Calculated properties

| Crystal | Space group | System | Method | Linear absorption coefficient at a wavelength of 532 nm from HSE06 hybrid-functional bands [per μm] | HSE06 high-frequency dielectric constant in the independent-particle approximation | HSE06 Abbe number |
|---|---|---|---|---|---|---|
| SnTa2O6 | C2/c, no. 15 | wavelength: 532 | HSE06 with independent particles | 0 | 4.93 | 16.9 |